Computed values

crystal & symmetry & case & functional & remark & result \\
\hline
ordered Ga0.25Al0.75P0.75Sb0.25 & Cm, No. 8 & at 2 GPa & PET-OMat-S (machine-learned potential) & - & min. optical phonon freq. at Γ (imag. as negative) 56.46 cm^-1 \\
Cs2PbBr3I & I4mm & - & HSE06 & - & calculated band gap Eg 2.81 eV \\
Ti4NiPd & Cmmm, No. 65 & - & OFR2 & - & volume per atom 15.0 Å3/atom \\
B2NP & I-42d, No. 122 & -2.4% biaxial strain in the (001) plane & r2SCAN & - & strain energy per atom 18.82 meV/atom; mean in-plane stress σ∥ (positive = tensile) -14.84 GPa \\
W3Te5Se & Cm, No. 8 & - & r²SCAN+rVV10 & - & ⟨d⟩ from the Se site to its 3 NNs 2.536 Å \\
MgCd2Zn3Se6 & P3m1, No. 156 & - & PBEsol & doubtful & relative permittivity εr (electronic contribution, averaged over directions) 7.188; directionally averaged long-wavelength refractive index 2.681 \\
ordered SrMg0.5Cd0.5Al4 & Immm, No. 71 & - & PBEsol+D3(BJ) & - & electronic density of states near the Fermi level (within about 0.4 eV) 0.475 states/eV per atom \\
Zn2HfSnO6 & R3, No. 146 & - & r2SCAN & - & density 7.584 g/cc; avg. NN distance rNN 2.034 Å; cell parameter a 5.312 Å; c-axis lattice parameter 14.08 Å; average distance between Sn and its 6 nearest neighbours 2.081 Å; average distance between Hf and its 6 nearest neighbours 2.098 Å \\